cubic KVCl6 (F-43m), +2% uniaxial strain along [111], other dimensions held by DFT (r2SCAN) (remark: doubtful) → electron band mass 2.01 m0
triclinic C10H18Br2Sb4Te2Sn (P-1) by rVV10 → electron band mass 0.71 m0
trigonal MgCd2Zn3S6 (P3m1), -1% biaxial strain in the (11-20) plane by DFT (r2SCAN) → electron band mass 0.20 m0
delta-GaSe (P63mc) by GLLB-SC → electron band mass 0.14 m0 [observed: GaSe (hexagonal, P63/mmc): electron mass = 1.6 m_e (along c)]